Relaxed structures from a DFT study of these cases:
- the reaction Al(tfac)* + F* + Htfac(g) → Al(tfac)2* + HF(g) (tfac = trifluoroacetylacetonate) at the added Al atom (originally bonded to 5 F) on α-AlF3(01-12) with one added AlF3 unit
- the reaction Al(tfac)2* + F* → AlF(tfac)2(g) (tfac = trifluoroacetylacetonate) at the added Al atom (originally bonded to 5 F) on α-AlF3(01-12) with one added AlF3 unit
- the reaction Al* + 3 F* → AlF3(g) at the added Al atom (originally bonded to 5 F) on α-AlF3(01-12) with one added AlF3 unit
- the reaction Al* + 3 F* + 2 Htfac(g) → AlF(tfac)2(g) + 2 HF(g) (tfac = trifluoroacetylacetonate) at the added Al atom (originally bonded to 5 F) on α-AlF3(01-12) with one added AlF3 unit
- the etch reaction AlF3(s) + 2 Htfac(g) → AlF(tfac)2(g) + 2 HF(g) (tfac = trifluoroacetylacetonate) of bulk AlF3 (R-3c)
- the added Al atom (originally bonded to 5 F) carrying 1 tfac (the surface has 1 F fewer; tfac = trifluoroacetylacetonate) on α-AlF3(01-12) with one added AlF3 unit
- the added Al atom (originally bonded to 5 F) carrying 2 tfac (the surface has 2 F fewer; tfac = trifluoroacetylacetonate) on α-AlF3(01-12) with one added AlF3 unit

They can include metastable forms and reference structures, such as a clean host or a free molecule. Learned potentials proposed many of the starting structures, and made any amorphous part.

A slab (Al49C10F151H8O4), relaxed in r2SCAN+rVV10 with the first 56 atoms held:
222
Lattice="13.872 0 0 0.5614 13.8607 0 0 0 32.5" pbc="T T F"
F 6.68 0.451 6
F 13.616 0.451 6.001
F 3.353 3.916 6
F 10.285 3.914 6.001
F 6.958 7.379 6.001
F 13.898 7.383 6
F 3.633 10.847 6
F 10.57 10.849 6.001
F 1.965 0.369 7.363
F 8.901 0.369 7.363
F 3.991 1.794 7.396
F 10.927 1.794 7.397
F 5.574 3.834 7.363
F 12.509 3.834 7.362
F 0.663 5.26 7.395
F 7.6 5.259 7.396
F 2.246 7.3 7.363
F 9.181 7.299 7.362
F 4.272 8.725 7.396
F 11.207 8.725 7.395
F 5.854 10.765 7.363
F 12.791 10.765 7.363
F 0.944 12.19 7.396
F 7.88 12.19 7.396
Al 0.153 0.141 7.579
Al 7.089 0.141 7.579
Al 3.762 3.606 7.579
Al 10.697 3.606 7.58
Al 0.434 7.072 7.579
Al 7.37 7.071 7.579
Al 4.042 10.536 7.579
Al 10.978 10.537 7.579
Al 3.605 0.18 7.966
Al 10.541 0.18 7.967
Al 0.277 3.646 7.966
Al 7.214 3.645 7.967
Al 3.886 7.111 7.966
Al 10.822 7.111 7.965
Al 0.559 10.576 7.966
Al 7.494 10.576 7.966
F 6.93 1.913 8.076
F 13.866 1.913 8.076
F 2.002 3.298 8.083
F 8.938 3.297 8.086
F 3.603 5.378 8.076
F 10.539 5.378 8.075
F 5.611 6.763 8.085
F 12.546 6.763 8.082
F 7.211 8.843 8.075
F 14.147 8.843 8.077
F 2.283 10.227 8.084
F 9.219 10.228 8.083
F 3.883 12.308 8.076
F 10.819 12.308 8.077
F 5.891 13.693 8.084
F 12.827 13.693 8.084
F 11.077 3.342 9.42
F 0.798 6.81 9.435
F 7.753 6.807 9.421
F 4.413 10.263 9.43
F 11.355 10.27 9.419
F 1.076 13.744 9.442
F 8.044 13.729 9.415
F 4.119 3.358 9.465
F 3.275 0.614 9.598
F 10.235 0.612 9.617
F 6.918 4.073 9.617
F 13.854 4.069 9.614
F 3.572 7.518 9.617
F 10.512 7.542 9.614
F 7.174 11.004 9.612
F 14.115 10.994 9.614
F 5.467 0.593 10.826
F 4.555 12.391 10.848
F 12.393 0.603 10.92
F 0.671 2.009 10.906
F 7.629 2.015 10.873
F 9.079 4.081 10.884
F 4.283 5.47 10.935
F 11.212 5.492 10.883
F 5.739 7.529 10.864
F 12.669 7.538 10.91
F 0.936 8.938 10.892
F 7.884 8.953 10.882
F 2.408 10.988 10.898
F 9.338 11.002 10.867
F 11.487 12.419 10.877
F 2.138 4.055 10.959
Al 7.211 0.284 11.124
Al 10.822 3.748 11.134
Al 7.483 7.209 11.135
Al 11.09 10.681 11.128
Al 0.277 0.27 11.185
Al 3.897 3.73 11.237
Al 0.553 7.201 11.168
Al 4.157 10.662 11.161
Al 3.75 0.264 11.292
Al 0.415 3.742 11.339
Al 10.953 7.222 11.348
Al 0.689 10.668 11.343
Al 7.625 10.683 11.344
Al 10.676 0.289 11.352
Al 7.365 3.746 11.355
Al 4.024 7.201 11.351
F 3.507 2.003 11.621
F 10.422 2.053 11.62
F 5.634 3.388 11.611
F 12.53 3.417 11.588
F 7.108 5.512 11.619
F 14.023 5.502 11.609
F 2.272 6.879 11.615
F 9.201 6.896 11.61
F 3.77 8.966 11.609
F 10.697 8.987 11.613
F 5.881 10.35 11.618
F 12.801 10.356 11.609
F 7.381 12.448 11.611
F 14.309 12.424 11.615
F 2.568 13.786 11.593
F 9.483 13.82 11.614
F 13.869 0.706 12.929
F 6.891 0.755 12.869
F 10.572 4.223 12.887
F 14.131 7.627 12.92
F 7.181 7.692 12.873
F 3.876 11.108 12.92
F 10.763 11.155 12.864
F 3.662 4.131 12.979
F 4.793 13.767 12.972
F 11.029 0.006 13.077
F 0.705 3.481 13.067
F 7.813 3.471 13.06
F 4.447 6.98 13.058
F 11.307 6.963 13.078
F 1.075 10.356 13.05
F 8.015 10.425 13.072
F 2.179 0.681 14.201
F 4.335 2.073 14.252
F 5.814 4.175 14.315
F 1.225 12.488 14.282
F 11.21 2.155 14.402
F 0.908 5.577 14.446
F 7.92 5.644 14.403
F 2.394 7.619 14.369
F 4.548 9.078 14.432
F 11.469 9.1 14.44
F 6.005 11.08 14.433
F 12.919 11.063 14.384
F 8.134 12.572 14.418
Al 7.299 0.451 14.517
F 9.048 0.652 14.473
Al 10.91 3.889 14.542
Al 7.575 7.367 14.52
F 9.32 7.627 14.468
Al 11.18 10.835 14.502
Al 0.441 0.369 14.624
Al 0.669 7.343 14.604
Al 4.267 10.808 14.609
Al 3.904 0.417 14.677
F 12.662 4.113 14.669
Al 4.097 3.833 14.76
Al 0.813 10.808 14.843
Al 10.838 0.406 14.903
Al 0.594 3.825 14.862
Al 7.486 3.9 14.894
Al 4.147 7.322 14.878
Al 11.079 7.347 14.907
Al 7.758 10.818 14.9
F 2.32 3.491 14.995
F 3.786 5.585 15.041
F 5.657 0.111 15.122
F 12.608 0.066 15.054
F 0.22 2.088 15.102
F 7.165 2.086 15.133
F 9.296 3.547 15.103
F 10.749 5.547 15.126
F 5.964 7.027 15.114
F 12.861 7.019 15.062
F 0.474 9.036 15.1
F 7.43 9.022 15.132
F 2.605 10.51 15.12
F 9.557 10.506 15.089
F 4.092 12.53 15.073
F 11.055 12.463 15.154
F 1.023 0.05 16.315
F 3.461 0.848 16.351
F 4.427 3.474 16.381
F 10.592 0.823 16.506
F 7.291 4.323 16.496
F 3.853 7.714 16.484
F 10.851 7.734 16.519
F 0.511 11.231 16.452
F 7.52 11.237 16.501
F 1.137 7.051 16.577
O 0.477 4.217 16.657
F 4.749 10.483 16.714
C 1.155 4.838 17.535
Al 2.198 0.382 17.557
C 0.721 6.302 17.712
F 13.285 6.421 17.77
O 3.87 12.872 17.941
O 2.004 2.097 17.992
C 4.514 10.627 18.096
C 2.175 4.403 18.346
C 3.462 11.708 18.309
H 4.732 2.967 18.44
C 2.661 3.078 18.46
F 4.148 9.446 18.542
F 5.67 10.968 18.624
F 1.269 6.935 18.732
H 13.209 11.843 18.729
C 2.241 11.401 18.837
O 1.543 13.649 18.81
H 2.685 5.152 18.932
H 1.987 10.376 19.057
C 1.292 12.429 19.07
C 3.934 2.832 19.18
H 3.979 1.816 19.574
C 13.821 12.102 19.602
H 4.096 3.554 19.979
H 13.374 12.967 20.085
H 13.838 11.236 20.261

A slab (Al49C10F151H8O4), relaxed in r2SCAN+rVV10 with the first 56 atoms held:
222
Lattice="13.872 0 0 0.5614 13.8607 0 0 0 32.5" pbc="T T F"
F 6.68 0.451 6
F 13.616 0.451 6.001
F 3.353 3.916 6
F 10.285 3.914 6.001
F 6.958 7.379 6.001
F 13.898 7.383 6
F 3.633 10.847 6
F 10.57 10.849 6.001
F 1.965 0.369 7.363
F 8.901 0.369 7.363
F 3.991 1.794 7.396
F 10.927 1.794 7.397
F 5.574 3.834 7.363
F 12.509 3.834 7.362
F 0.663 5.26 7.395
F 7.6 5.259 7.396
F 2.246 7.3 7.363
F 9.181 7.299 7.362
F 4.272 8.725 7.396
F 11.207 8.725 7.395
F 5.854 10.765 7.363
F 12.791 10.765 7.363
F 0.944 12.19 7.396
F 7.88 12.19 7.396
Al 0.153 0.141 7.579
Al 7.089 0.141 7.579
Al 3.762 3.606 7.579
Al 10.697 3.606 7.58
Al 0.434 7.072 7.579
Al 7.37 7.071 7.579
Al 4.042 10.536 7.579
Al 10.978 10.537 7.579
Al 3.605 0.18 7.966
Al 10.541 0.18 7.967
Al 0.277 3.646 7.966
Al 7.214 3.645 7.967
Al 3.886 7.111 7.966
Al 10.822 7.111 7.965
Al 0.559 10.576 7.966
Al 7.494 10.576 7.966
F 6.93 1.913 8.076
F 13.866 1.913 8.076
F 2.002 3.298 8.083
F 8.938 3.297 8.086
F 3.603 5.378 8.076
F 10.539 5.378 8.075
F 5.611 6.763 8.085
F 12.546 6.763 8.082
F 7.211 8.843 8.075
F 14.147 8.843 8.077
F 2.283 10.227 8.084
F 9.219 10.228 8.083
F 3.883 12.308 8.076
F 10.819 12.308 8.077
F 5.891 13.693 8.084
F 12.827 13.693 8.084
F 4.139 3.338 9.421
F 11.075 3.344 9.424
F 0.81 6.795 9.417
F 7.752 6.802 9.422
F 4.414 10.276 9.443
F 11.361 10.265 9.417
F 8.032 13.733 9.416
F 1.069 13.755 9.466
F 3.298 0.593 9.617
F 10.243 0.617 9.613
F 6.896 4.075 9.614
F 13.837 4.053 9.621
F 3.572 7.533 9.615
F 10.505 7.539 9.613
F 7.186 11.002 9.614
F 14.12 11.009 9.608
F 0.946 8.936 10.847
F 5.46 0.598 10.861
F 0.663 2.011 10.944
F 7.601 2.021 10.875
F 2.125 4.062 10.879
F 9.06 4.071 10.875
F 4.273 5.477 10.873
F 11.208 5.489 10.877
F 5.74 7.524 10.874
F 12.671 7.53 10.877
F 7.897 8.944 10.873
F 2.42 10.983 10.913
F 9.356 10.999 10.87
F 4.574 12.399 10.911
F 11.494 12.415 10.866
F 12.399 0.602 10.953
Al 7.204 0.278 11.128
Al 3.875 3.737 11.138
Al 10.812 3.748 11.138
Al 0.553 7.202 11.129
Al 7.49 7.209 11.135
Al 11.104 10.677 11.128
Al 0.281 0.269 11.234
Al 4.176 10.665 11.185
Al 10.675 0.288 11.342
Al 7.348 3.748 11.348
Al 4.025 7.203 11.346
Al 10.958 7.216 11.346
Al 0.699 10.666 11.32
Al 7.643 10.675 11.343
Al 3.748 0.273 11.355
Al 0.412 3.74 11.363
F 3.495 2.042 11.607
F 10.416 2.054 11.611
F 5.596 3.425 11.614
F 12.524 3.435 11.621
F 7.103 5.512 11.617
F 14.033 5.512 11.609
F 2.268 6.884 11.61
F 9.206 6.89 11.617
F 3.78 8.957 11.622
F 10.709 8.979 11.612
F 5.902 10.329 11.614
F 12.816 10.341 11.596
F 7.388 12.437 11.614
F 14.316 12.409 11.63
F 2.572 13.791 11.615
F 9.479 13.819 11.587
F 6.901 0.751 12.862
F 3.572 4.213 12.874
F 10.496 4.233 12.872
F 7.182 7.679 12.874
F 14.116 7.678 12.869
F 3.902 11.09 12.935
F 10.823 11.144 12.871
F 0.045 0.673 12.984
F 1.057 10.302 13.032
F 4.171 0.029 13.061
F 10.998 -0.001 13.054
F 0.804 3.506 13.081
F 7.737 3.481 13.072
F 4.42 6.906 13.063
F 11.343 6.945 13.072
F 8.079 10.395 13.053
F 6.071 11.062 14.338
F 1.208 12.445 14.293
F 2.149 0.641 14.41
F 9.038 0.665 14.43
F 4.286 2.159 14.397
F 11.182 2.164 14.378
F 5.725 4.124 14.434
F 12.651 4.127 14.433
F 0.946 5.613 14.429
F 7.874 5.619 14.415
F 2.401 7.578 14.399
F 9.333 7.577 14.447
F 4.579 9.04 14.358
F 11.49 9.08 14.395
F 8.189 12.55 14.398
Al 7.3 0.425 14.507
Al 3.978 3.885 14.522
Al 10.915 3.898 14.513
Al 0.663 7.339 14.509
Al 7.586 7.355 14.521
Al 11.202 10.818 14.521
F 12.956 11.013 14.522
Al 4.337 10.789 14.632
Al 0.418 0.344 14.75
Al 0.883 10.763 14.79
Al 3.875 0.411 14.9
Al 10.808 0.416 14.869
Al 0.549 3.843 14.921
Al 7.486 3.87 14.91
Al 4.168 7.333 14.889
Al 11.104 7.337 14.905
Al 7.791 10.804 14.872
F 12.541 0.058 14.985
F 5.695 0.078 15.093
F 0.213 2.087 15.117
F 7.169 2.072 15.126
F 2.36 3.558 15.109
F 9.29 3.573 15.1
F 3.85 5.537 15.131
F 10.785 5.545 15.137
F 5.968 7.022 15.116
F 12.907 7.035 15.091
F 7.457 9.005 15.121
F 2.633 10.449 15.057
F 9.585 10.469 15.096
F 4.133 12.484 15.087
F 11.033 12.461 15.122
F 0.54 8.993 15.156
F 3.676 0.85 16.494
F 10.532 0.857 16.464
F 0.269 4.304 16.501
F 7.219 4.28 16.502
F 3.851 7.752 16.479
F 10.855 7.774 16.497
F 4.831 10.409 16.474
F 0.672 11.192 16.47
F 7.547 11.213 16.476
F 1.207 13.723 16.451
H 10.419 12.41 17.624
O 2.717 12.137 17.75
F 5.318 12.189 17.702
O 12.91 12.648 17.731
C 4.761 11.021 17.813
Al 0.89 12.498 17.8
C 3.282 11.088 18.18
F 5.485 10.213 18.544
C 10.707 12.849 18.575
C 12.151 13.213 18.581
H 10.083 13.713 18.792
C 2.733 10.053 18.903
O 0.643 11.114 19.059
O 1.066 13.813 19.062
H 3.34 9.2 19.164
C 1.393 10.133 19.341
H 10.544 12.108 19.365
C 12.073 0.244 19.562
H 13.831 8.614 19.647
C 13.42 0.487 19.711
H 11.37 0.743 20.209
F 0.774 2.437 20.214
C 0.805 9.052 20.182
H 1.523 8.273 20.424
C 13.908 1.474 20.772
H 0.404 9.49 21.098
F 12.898 2.057 21.436
F 0.8 0.836 21.675

A slab (Al49C10F151H8O4), relaxed in r2SCAN+rVV10 with the first 56 atoms held:
222
Lattice="13.872 0 0 0.5614 13.8607 0 0 0 32.5" pbc="T T F"
F 6.68 0.451 6
F 13.616 0.451 6.001
F 3.353 3.916 6
F 10.285 3.914 6.001
F 6.958 7.379 6.001
F 13.898 7.383 6
F 3.633 10.847 6
F 10.57 10.849 6.001
F 1.965 0.369 7.363
F 8.901 0.369 7.363
F 3.991 1.794 7.396
F 10.927 1.794 7.397
F 5.574 3.834 7.363
F 12.509 3.834 7.362
F 0.663 5.26 7.395
F 7.6 5.259 7.396
F 2.246 7.3 7.363
F 9.181 7.299 7.362
F 4.272 8.725 7.396
F 11.207 8.725 7.395
F 5.854 10.765 7.363
F 12.791 10.765 7.363
F 0.944 12.19 7.396
F 7.88 12.19 7.396
Al 0.153 0.141 7.579
Al 7.089 0.141 7.579
Al 3.762 3.606 7.579
Al 10.697 3.606 7.58
Al 0.434 7.072 7.579
Al 7.37 7.071 7.579
Al 4.042 10.536 7.579
Al 10.978 10.537 7.579
Al 3.605 0.18 7.966
Al 10.541 0.18 7.967
Al 0.277 3.646 7.966
Al 7.214 3.645 7.967
Al 3.886 7.111 7.966
Al 10.822 7.111 7.965
Al 0.559 10.576 7.966
Al 7.494 10.576 7.966
F 6.93 1.913 8.076
F 13.866 1.913 8.076
F 2.002 3.298 8.083
F 8.938 3.297 8.086
F 3.603 5.378 8.076
F 10.539 5.378 8.075
F 5.611 6.763 8.085
F 12.546 6.763 8.082
F 7.211 8.843 8.075
F 14.147 8.843 8.077
F 2.283 10.227 8.084
F 9.219 10.228 8.083
F 3.883 12.308 8.076
F 10.819 12.308 8.077
F 5.891 13.693 8.084
F 12.827 13.693 8.084
F 11.077 3.342 9.42
F 0.798 6.81 9.435
F 7.753 6.807 9.421
F 4.412 10.263 9.43
F 11.355 10.27 9.419
F 1.076 13.744 9.442
F 8.044 13.729 9.415
F 4.119 3.358 9.466
F 3.275 0.614 9.598
F 10.235 0.612 9.616
F 6.918 4.073 9.617
F 13.855 4.069 9.614
F 3.572 7.518 9.618
F 10.512 7.543 9.614
F 7.174 11.003 9.613
F 14.116 10.994 9.614
F 5.467 0.592 10.825
F 4.555 12.391 10.848
F 12.393 0.603 10.919
F 0.671 2.009 10.907
F 7.629 2.015 10.872
F 9.08 4.081 10.884
F 4.283 5.47 10.935
F 11.213 5.493 10.882
F 5.739 7.529 10.864
F 12.669 7.539 10.91
F 0.936 8.938 10.893
F 7.883 8.953 10.883
F 2.408 10.988 10.899
F 9.338 11.001 10.868
F 11.487 12.419 10.876
F 2.139 4.055 10.96
Al 7.211 0.283 11.124
Al 10.822 3.749 11.134
Al 7.483 7.209 11.135
Al 11.09 10.681 11.128
Al 0.277 0.271 11.186
Al 3.897 3.73 11.238
Al 0.553 7.201 11.168
Al 4.157 10.662 11.16
Al 3.749 0.264 11.292
Al 0.416 3.742 11.339
Al 10.953 7.222 11.348
Al 0.689 10.669 11.343
Al 7.625 10.682 11.344
Al 10.676 0.289 11.351
Al 7.365 3.746 11.354
Al 4.025 7.201 11.351
F 3.507 2.003 11.622
F 10.422 2.054 11.619
F 5.634 3.388 11.611
F 12.53 3.417 11.588
F 7.108 5.511 11.62
F 14.023 5.502 11.609
F 2.272 6.879 11.616
F 9.201 6.896 11.61
F 3.77 8.966 11.609
F 10.697 8.987 11.613
F 5.881 10.35 11.618
F 12.801 10.356 11.61
F 7.381 12.447 11.611
F 14.309 12.424 11.615
F 2.568 13.786 11.593
F 9.483 13.82 11.613
F 13.868 0.705 12.93
F 6.888 0.755 12.868
F 10.573 4.226 12.885
F 14.131 7.627 12.92
F 7.181 7.69 12.874
F 3.876 11.109 12.92
F 10.764 11.156 12.864
F 3.664 4.131 12.98
F 4.792 13.767 12.973
F 11.032 0.004 13.075
F 0.706 3.481 13.067
F 7.812 3.471 13.059
F 4.447 6.98 13.059
F 11.307 6.963 13.078
F 1.074 10.357 13.051
F 8.015 10.424 13.072
F 2.178 0.681 14.202
F 4.335 2.073 14.253
F 5.815 4.175 14.319
F 1.223 12.488 14.284
F 11.213 2.156 14.394
F 0.909 5.577 14.447
F 7.92 5.643 14.407
F 2.394 7.619 14.369
F 4.549 9.077 14.431
F 11.469 9.101 14.44
F 6.005 11.08 14.434
F 12.919 11.064 14.386
F 8.134 12.57 14.418
Al 7.299 0.449 14.515
F 9.047 0.65 14.461
Al 10.912 3.889 14.539
Al 7.575 7.366 14.521
F 9.319 7.626 14.467
Al 11.18 10.837 14.503
Al 0.439 0.369 14.625
Al 0.669 7.343 14.603
Al 4.267 10.808 14.607
Al 3.903 0.416 14.677
F 12.664 4.115 14.669
Al 4.098 3.833 14.762
Al 0.813 10.808 14.844
Al 10.836 0.41 14.9
Al 0.595 3.825 14.861
Al 7.488 3.897 14.895
Al 4.147 7.322 14.878
Al 11.079 7.348 14.907
Al 7.758 10.817 14.9
F 2.321 3.492 14.996
F 3.786 5.585 15.042
F 5.657 0.11 15.12
F 12.606 0.069 15.058
F 0.22 2.089 15.102
F 7.166 2.084 15.132
F 9.299 3.544 15.098
F 10.75 5.547 15.126
F 5.964 7.027 15.115
F 12.861 7.019 15.062
F 0.474 9.036 15.101
F 7.431 9.021 15.132
F 2.605 10.509 15.12
F 9.557 10.506 15.089
F 4.092 12.53 15.073
F 11.055 12.466 15.155
F 1.022 0.05 16.317
F 3.461 0.847 16.352
F 4.428 3.473 16.383
F 10.579 0.836 16.498
F 7.3 4.312 16.5
F 3.852 7.715 16.484
F 10.849 7.736 16.518
F 0.513 11.23 16.455
F 7.522 11.235 16.502
F 1.139 7.051 16.577
O 0.478 4.217 16.657
F 4.749 10.481 16.718
C 1.157 4.838 17.535
Al 2.198 0.381 17.557
C 0.723 6.303 17.712
F 13.286 6.421 17.77
O 3.87 12.87 17.94
O 2.003 2.096 17.993
C 4.515 10.626 18.098
C 2.177 4.402 18.346
C 3.464 11.706 18.312
H 4.725 2.896 18.427
C 2.66 3.077 18.461
F 4.148 9.445 18.546
F 5.672 10.966 18.627
F 1.271 6.935 18.733
H 13.226 11.792 18.75
C 2.244 11.401 18.845
O 1.544 13.649 18.813
H 2.687 5.151 18.932
H 1.991 10.377 19.068
C 1.295 12.429 19.078
C 3.932 2.825 19.182
H 3.946 1.829 19.625
C 13.827 12.1 19.614
H 4.13 3.58 19.941
H 13.362 12.975 20.06
H 13.856 11.262 20.308

A slab (Al49C10F151H8O4), relaxed in r2SCAN+rVV10 with the first 56 atoms held:
222
Lattice="13.872 0 0 0.5614 13.8607 0 0 0 32.5" pbc="T T F"
F 6.68 0.451 6
F 13.616 0.451 6.001
F 3.353 3.916 6
F 10.285 3.914 6.001
F 6.958 7.379 6.001
F 13.898 7.383 6
F 3.633 10.847 6
F 10.57 10.849 6.001
F 1.965 0.369 7.363
F 8.901 0.369 7.363
F 3.991 1.794 7.396
F 10.927 1.794 7.397
F 5.574 3.834 7.363
F 12.509 3.834 7.362
F 0.663 5.26 7.395
F 7.6 5.259 7.396
F 2.246 7.3 7.363
F 9.181 7.299 7.362
F 4.272 8.725 7.396
F 11.207 8.725 7.395
F 5.854 10.765 7.363
F 12.791 10.765 7.363
F 0.944 12.19 7.396
F 7.88 12.19 7.396
Al 0.153 0.141 7.579
Al 7.089 0.141 7.579
Al 3.762 3.606 7.579
Al 10.697 3.606 7.58
Al 0.434 7.072 7.579
Al 7.37 7.071 7.579
Al 4.042 10.536 7.579
Al 10.978 10.537 7.579
Al 3.605 0.18 7.966
Al 10.541 0.18 7.967
Al 0.277 3.646 7.966
Al 7.214 3.645 7.967
Al 3.886 7.111 7.966
Al 10.822 7.111 7.965
Al 0.559 10.576 7.966
Al 7.494 10.576 7.966
F 6.93 1.913 8.076
F 13.866 1.913 8.076
F 2.002 3.298 8.083
F 8.938 3.297 8.086
F 3.603 5.378 8.076
F 10.539 5.378 8.075
F 5.611 6.763 8.085
F 12.546 6.763 8.082
F 7.211 8.843 8.075
F 14.147 8.843 8.077
F 2.283 10.227 8.084
F 9.219 10.228 8.083
F 3.883 12.308 8.076
F 10.819 12.308 8.077
F 5.891 13.693 8.084
F 12.827 13.693 8.084
F 11.082 3.343 9.422
F 0.807 6.796 9.418
F 7.755 6.806 9.422
F 4.409 10.268 9.434
F 11.356 10.271 9.42
F 8.043 13.732 9.417
F 4.122 3.361 9.468
F 1.068 13.747 9.451
F 3.281 0.606 9.603
F 10.242 0.612 9.62
F 6.918 4.073 9.618
F 13.83 4.087 9.599
F 3.567 7.513 9.617
F 10.506 7.538 9.615
F 7.178 11.006 9.611
F 14.119 10.995 9.616
F 5.466 0.597 10.835
F 12.393 0.605 10.938
F 0.662 2.011 10.896
F 7.627 2.018 10.873
F 2.136 4.064 10.923
F 9.081 4.081 10.883
F 4.273 5.469 10.94
F 11.216 5.492 10.888
F 5.739 7.525 10.863
F 12.666 7.53 10.879
F 0.932 8.936 10.874
F 7.89 8.951 10.875
F 2.406 10.986 10.906
F 9.344 11.002 10.862
F 4.558 12.394 10.863
F 11.49 12.421 10.889
Al 7.208 0.286 11.128
Al 10.821 3.749 11.133
Al 0.55 7.204 11.128
Al 7.484 7.211 11.136
Al 11.092 10.682 11.131
Al 0.276 0.268 11.205
Al 4.16 10.664 11.172
Al 3.75 0.265 11.311
Al 0.418 3.746 11.289
Al 3.894 3.731 11.25
Al 4.023 7.201 11.35
Al 7.63 10.682 11.341
Al 10.675 0.291 11.358
Al 7.362 3.747 11.356
Al 10.953 7.222 11.35
Al 0.691 10.668 11.35
F 3.495 2.01 11.617
F 10.427 2.058 11.624
F 5.63 3.394 11.619
F 12.54 3.426 11.595
F 7.11 5.514 11.619
F 14.028 5.505 11.602
F 2.258 6.887 11.614
F 9.205 6.895 11.619
F 3.768 8.962 11.602
F 10.703 8.984 11.616
F 5.888 10.343 11.611
F 12.801 10.349 11.605
F 7.385 12.448 11.612
F 14.306 12.421 11.626
F 2.564 13.789 11.598
F 9.483 13.825 11.616
F 6.893 0.765 12.872
F 10.574 4.224 12.887
F 14.081 7.631 12.877
F 7.184 7.699 12.872
F 3.876 11.104 12.919
F 10.768 11.15 12.87
F 13.873 0.711 12.953
F 0.772 3.496 13.01
F 3.633 4.117 12.998
F 4.784 13.802 12.994
F 11.02 0.025 13.091
F 7.815 3.474 13.058
F 4.435 6.953 13.051
F 11.33 6.963 13.086
F 1.057 10.321 13.057
F 8.05 10.418 13.058
F 2.158 0.69 14.204
F 4.288 2.081 14.289
F 5.808 4.173 14.31
F 4.534 9.053 14.34
F 6.027 11.066 14.345
F 1.206 12.474 14.265
F 7.916 5.65 14.39
F 2.363 7.578 14.363
F 11.461 9.093 14.449
F 12.921 11.033 14.38
F 8.131 12.584 14.399
Al 7.284 0.461 14.524
F 9.043 0.657 14.499
F 11.226 2.169 14.453
Al 10.91 3.895 14.539
Al 0.643 7.379 14.52
Al 7.575 7.373 14.521
F 9.327 7.615 14.472
Al 11.184 10.835 14.511
F 12.694 4.137 14.582
F 0.891 5.599 14.585
Al 4.283 10.79 14.617
Al 0.451 0.342 14.669
Al 3.868 0.422 14.733
Al 0.605 3.812 14.731
Al 4.101 3.833 14.817
Al 10.831 0.404 14.918
Al 7.476 3.909 14.894
Al 4.151 7.326 14.868
Al 11.08 7.353 14.922
Al 0.827 10.809 14.871
Al 7.752 10.829 14.875
F 3.8 5.592 15.047
F 4.125 12.52 15.044
F 5.652 0.132 15.147
F 12.599 0.086 15.072
F 0.203 2.126 15.097
F 7.168 2.098 15.136
F 2.281 3.546 15.066
F 9.299 3.562 15.097
F 10.789 5.544 15.14
F 5.966 7.041 15.114
F 12.888 7.036 15.11
F 7.446 9.03 15.13
F 2.603 10.498 15.093
F 9.555 10.523 15.097
F 0.503 9.002 15.153
F 11.066 12.465 15.161
F 0.999 0.025 16.323
F 3.386 0.805 16.391
F 4.454 3.466 16.411
F 3.825 7.773 16.447
F 10.577 0.81 16.531
F 7.316 4.343 16.493
F 10.845 7.722 16.533
F 4.838 10.385 16.473
F 0.471 11.226 16.456
F 7.485 11.275 16.471
F 0.365 4.264 16.65
F 12.219 3.75 17.344
Al 2.141 0.381 17.73
C 13.49 3.66 17.719
O 3.326 12.488 17.683
O 1.367 2.095 17.8
C 4.688 10.629 17.891
C 0.112 2.238 17.951
C 4.469 12.125 18.089
C 13.047 1.315 18.347
H 11.995 1.553 18.319
F 3.643 9.932 18.254
F 5.777 10.139 18.425
H 13.164 12.027 18.61
F 13.702 4.461 18.736
C 5.443 12.9 18.683
C 13.468 0.047 18.821
O 3.433 0.88 18.938
H 5.88 2.004 18.918
H 6.412 12.473 18.887
O 1.383 13.598 18.882
C 4.589 0.367 19.072
H 12.019 13.258 19.214
C 13.041 12.894 19.267
C 5.636 1.239 19.665
H 6.537 0.693 19.932
H 13.282 12.563 20.279
H 5.232 1.768 20.529

A molecule (AlC10F7H8O4), relaxed in r2SCAN+rVV10:
30
AlC10F7H8O4
Al -0.884 -0.242 0.237
F -2.438 -0.666 0.648
O -0.505 0.307 -1.464
C -0.584 1.482 -1.961
C -0.272 1.508 -3.457
F 0.968 1.047 -3.679
F -1.127 0.725 -4.126
F -0.35 2.741 -3.976
C -0.896 2.643 -1.298
C -1.143 2.617 0.096
C -1.477 3.872 0.831
O -1.097 1.554 0.77
H -0.933 3.575 -1.837
H -1.348 4.761 0.218
H -0.863 3.937 1.729
H -2.516 3.811 1.162
O 0.45 -0.324 1.483
C 1.189 -1.317 1.802
C 2.13 -0.999 2.963
F 2.93 0.028 2.644
F 1.429 -0.653 4.05
F 2.91 -2.04 3.291
C 1.207 -2.558 1.215
C 0.359 -2.832 0.114
C 0.372 -4.174 -0.538
O -0.433 -1.974 -0.359
H 1.88 -3.315 1.581
H 0.457 -4.048 -1.618
H -0.59 -4.657 -0.351
H 1.171 -4.811 -0.168

A molecule (AlC10F7H8O4), relaxed in r2SCAN+rVV10:
30
AlC10F7H8O4
Al 0.704 -0.318 -0.404
F 2.047 -0.92 -1.175
O -0.459 0.751 -1.324
C -1.423 0.411 -2.09
C -2.078 1.607 -2.781
F -2.567 2.457 -1.867
F -3.087 1.243 -3.585
F -1.18 2.269 -3.52
C -1.891 -0.861 -2.314
C -1.318 -1.956 -1.626
C -1.828 -3.341 -1.845
O -0.368 -1.818 -0.808
H -2.713 -1.019 -2.993
H -2.728 -3.363 -2.453
H -2.011 -3.815 -0.881
H -1.045 -3.922 -2.339
O 1.542 1.291 0.126
C 1.911 1.62 1.283
C 2.687 2.942 1.328
F 3.111 3.243 2.566
F 3.757 2.883 0.53
F 1.907 3.946 0.907
C 1.66 0.925 2.46
C 0.902 -0.247 2.429
C 0.574 -0.985 3.683
O 0.439 -0.756 1.349
H 2.024 1.308 3.399
H 0.969 -0.495 4.568
H 0.975 -1.998 3.611
H -0.51 -1.082 3.766
